Calculated properties

With r2SCAN, we obtain for a neutral Ge-on-Ni antisite defect (next to 2 Ni, 2 Pd and 6 Si) in PdNi7Ge2Si6 [Pm, monoclinic] (supercell size: 32 atoms, reference: pure elements) a formation energy of 3.22 eV.
With HSE06, we obtain for a neutral Ta-site vacancy (site 1 of 3) in ordered Ta0.4375Nb0.5625 [Pm-3m, cubic] (Nb-rich environment, 32 atoms per supercell) (remark: doubtful: it includes the strain energy of another functional's geometry) a formation energy of 2.36 eV.